Computed values

Formula & System & Functional & Remark & ¹⁷O QCC (C_Q) [MHz] & Quadrupole asymmetry parameter η \\
\hline
amorphous InGaZnO4 & O atom (bonded to 1 Ga and 3 Zn; 3.62 Å from the defect) at interstitial H (charge +1; as a hydroxyl; nearest metals In at 2.4 Å, In at 2.7 Å, Zn at 2.8 Å, Ga at 2.8 Å and In at 2.9 Å) & r2SCAN meta-GGA & such values missed their lab check; a learned potential made the glass & -2.47 & 0.67 \\